Computed values

Compound	System	Functional	Mean bond length from Mo to the ligand's O [Å]	Mean bond length from Mo to the ligand's OH [Å]	Mean bond length from Mo to oxo [Å]	Mean bond length from Mo to water [Å]	Number of hydrogen bonds donated to the outer waters	Number of hydrogen bonds accepted from the outer waters
aqueous [MoO(H2O2)(O2)2(H2O)]	roughly pentagonal bipyramidal, singlet, ligand bound by 4 O and 1 OH, protonated at O and coordinated O; ligand, in any protonation state: peroxide	B3LYP-D4/C-PCM with 12 explicit outer waters	1.939	2.485	1.681	2.099	3	5